Computed values

orthorhombic indium hafnium oxide (In2HfO5) in Cmcm, (001)-oriented surface, 5.4 Å thick by MVS → valence band maximum below the vacuum level 5.45 eV
orthorhombic strontium sulfide (SrS3) in Aea2, (100)-oriented surface, 10.1 Å thick by hybrid DFT (HSE06) → valence band maximum below the vacuum level 5.07 eV